ScMgNi2H6 (Amm2)
functional: r2SCAN meta-GGA
remark: the magnetic order is undecided
max. atomic moment: 0.48 Bohr magnetons
net magnetization: 0.17 T
absolute value of the spin polarization at E_F: 22 %
min(E_non-FM) − E_FM: 2 meV per magnetic atom